Q: What does DFT-HSE06 give for an O-for-N substitution next to a Li-for-Al substitution in AlN (aluminum nitride) (charge +1, spin 1, about Cs symmetry, nucleus: N with 4 Al at 1.88 to 1.90 Å, 2.93 Å from the atom with the most spin, mean of 2 alike)?
A: The isotropic ¹⁴N hyperfine coupling a is 1.30 MHz, the axial ¹⁴N hyperfine coupling b (A∥ = a + 2b) is 1.19 MHz, the quadrupole coupling eQVzz/h of ¹⁴N is 0.19 MHz, the field-gradient asymmetry η is 0.43, the net spin on the atom (in its Voronoi cell) is 0.040 electrons and the net s spin on the atom (in its PAW sphere) is 0.002 electrons.